First-principles data

CCSD(T)//ωB97X-D3(BJ) gives neutral loss of NH3 on electron ionization of gaseous SiF(NH3) (products: SiF⁺ + NH3 + 2 e⁻) (remark: not checked against measurements) a thermodynamic threshold energy at 0 K of 8.08 eV.
ωB97X-D3(BJ) gives gaseous pyrimidine a minimum Hirshfeld charge on a single CH group of 0.00 e, a Hirshfeld charge of the most positive CH group of 0.17 e and a net charge on each N atom from Hirshfeld population analysis of -0.20 e.
HSE06 ΔSCF on r2SCAN+rVV10 geometries gives a C atom (in C2H6HfO2; bonded to 3 H and O; 0.9 Å above the adsorbate-free surface's top heavy atom) of the adsorbed product of the step O-H* + O-Hf(OMe)3* → (O)2Hf(OMe)2* + MeOH (earlier: Hf(OMe)4 monomer binds at O-H and loses OMe as MeOH) on amorphous SiO2 with a surface OH density of 4.1 nm⁻² (coverage 0.69 per nm²) (remark: its lab check passed, but had no case like this; one small patch, and a learned potential made the glass; the surface is metastable, as it has a lower form; the product may have lower forms) a C 1s BE (vs. E_vac of the adsorbate-free surface, one-point calibration to experiment) of 292.61 eV.
binary-encounter-Bethe (BEB) theory on Hartree-Fock orbitals with an ωB97M-V threshold gives gaseous Ru(EtCp)Et (name: ethyl(ethylcyclopentadienyl)ruthenium) (remark: not checked against measurements; Hartree-Fock's electronic state may differ from DFT's) a σ_ion (total, electron impact, 8 eV) of 0.395 Å², a σ_ion (total, electron impact, 10 eV) of 1.16 Å², a σ_ion (total, electron impact, 12 eV) of 2.66 Å², a σ_ion (total, electron impact, 15 eV) of 5.30 Å², a σ_ion (total, electron impact, 20 eV) of 11.0 Å² and a σ_ion (total, electron impact, 30 eV) of 19.5 Å².
r2SCAN + T-matrix and Boltzmann transport predicts that O_{P} in cubic InP [F-43m, #216] (neutral, 1 unpaired electron, 1e20 defects/cm³) (remark: this method missed its lab check; leaves out scattering by the defect's spin or reorientation) has a mode-averaged phonon-defect scattering rate at ν = 0.5 THz of 0.016 ns⁻¹, a mode-averaged phonon-defect scattering rate at ν = 1 THz of 0.45 ns⁻¹, a mode-averaged phonon-defect scattering rate at ν = 1.5 THz of 4.1 ns⁻¹, a mode-averaged phonon-defect scattering rate at ν = 2 THz of 26 ns⁻¹ and a mode-averaged phonon-defect scattering rate at ν = 3 THz of 11 ns⁻¹.
DFT (PBEsol) predicts that wurtzite GaN with Gd on 16.7% of the cation sites ((0001) film at +2% biaxial strain, one quasi-random Ga40Gd8N48 cell, lowest unconstrained path found for polarization reversal in 48 formula units) (remark: not checked against measurements) has a polarization switching barrier of 76.4 meV per formula unit.
DFT (r2SCAN) predicts that an O atom (bonded to 1 In and 3 Zn; 2.83 Å from the defect) at interstitial H (charge -1; as a hydroxyl; nearest metals Zn at 2.3 Å, Zn at 2.5 Å, In at 2.8 Å, In at 2.8 Å and Zn at 2.9 Å) in amorphous InGaZnO_x (In/Ga/Zn molar ratio 3/1/2) (remark: such values missed their lab check; a learned potential made the glass; it may ionize in a larger cell; metals trap two of the electrons, and in HSE06 such forms are almost never as stable as charge +1) has an electric quadrupole coupling constant C_Q of the O-17 nucleus of 1.81 MHz and an asymmetry parameter η of the electric field gradient tensor of 0.56.
LAK on r2SCAN geometries gives an O atom (bonded to 1 In and 2 Ga; 2.72 Å from the defect) at interstitial H (charge +1; as a hydroxyl; nearest metals In at 2.7 Å, In at 2.7 Å, Ga at 2.9 Å, In at 3.6 Å and Ga at 4.0 Å) in a-InGaZnO4 (low density, 5.53 g/cc) (remark: such values missed their lab check; a learned potential made the glass) an electric quadrupole coupling constant C_Q of the O-17 nucleus of -4.60 MHz.
scalar-relativistic r2SCAN predicts that an isolated pair of neutral Ca and Ge atoms (lowest electronic state found, spin-unrestricted) has a ⟨S²⟩ value at R = 1.8 Å of 0.00, a ⟨S²⟩ value at R = 2 Å of 2.01, a ⟨S²⟩ value at R = 2.2 Å of 2.52 and a ⟨S²⟩ value at R = 2.4 Å of 2.50.
DFT (PBEsol) predicts that randomly placed interstitial O atoms in TiAl [P4/mmm, #123] (11.8 per 100 lattice sites) has a root-mean-square displacement of atoms from their ideal lattice positions of 0.13 angstrom, a largest principal strain against the perfect crystal at equal volume (in any cell, uncertain by up to 2 points) of 1.4 %, an average number of Al neighbors per interstitial atom of 1.2 and an average number of Ti neighbors per interstitial atom of 4.
hybrid DFT (HSE06) gives C_{O} in ordered Hf0.5Zr0.5O2 [P21, #4] (an ordered alloy, on the 2a site with 2 Zr + 2 Hf + 4 O neighbours at a mean 2.38 Å) (remark: the host's gap may be too narrow) a transition level (4+/3+) above E_v of 2.96 eV, a transition level (4+/3+) below E_c of 2.79 eV, a transition level (3+/1+) above E_v of 2.96 eV and a transition level (3+/1+) below E_c of 2.79 eV.
PBEsol with a finer k-mesh on r2SCAN+rVV10 geometries gives a shorted capacitor of polar (Pca21) HfO2 (001) between Ta(110) electrodes (8 cation planes thick, bcc Ta strained to fit the film, abrupt single-domain model, polarization counted from cubic fluorite) (remark: the same calculation in HSE06 missed its lab check) an electron barrier height for polarization directed away from the interface of 1.21 eV, an electron injection barrier at the electrode to which the polarization points of 1.63 eV, an E_F − E_V at the interface that the polarisation points away from of 3.21 eV and a hole SBH at the interface on the head side of the polarization vector of 2.79 eV.